Computed values

At the r2SCAN+rVV10 level, one gold atom on free-standing graphene with a six-atom hole (one ring) whose 6 rim atoms are replaced by oxygen (at its adsorption site) shows an atoms-in-molecules (AIM) charge on Au of -0.13 e, a Hirshfeld-partitioned spin magnetization on Au of 0.54 μ_B, a total spin magnetic moment of 1 μ_B and a shortest Au–C interatomic distance of 2.19 Å.
According to r2SCAN+rVV10, one Au atom on free-standing pristine monolayer h-BN, at 2% biaxial tension (where it lands) has an atoms-in-molecules (AIM) charge on Au of -0.11 e, a Hirshfeld-partitioned spin magnetization on Au of 0.81 μ_B, a total spin magnetic moment of 1 μ_B and a shortest Au–N interatomic distance of 2.37 Å.